DFT results

According to r²SCAN molecular dynamics, the recoil ejection of SiF from the surface of Si(100)-(2×1), with one F on each dimer atom (kick 25° from the outward normal at a random open azimuth to the group SiF as a whole, which has 3 Si-Si bonds to the surface and whose Si lies 1.51 Å below the highest atom, 1.18 nm² cell at 0 K, one trajectory after a recoil of 8.762 eV) has a largest displacement of any substrate atom when the SiF fragment breaks free of the surface of 1.48 Å.